* Ta (Im3̄m, cubic), migration of the palladium interstitial: optB86b-vdW on r2SCAN geometries (remark: not checked against measurements) solution energy at the highest saddle (against bulk Pd) 3.68 eV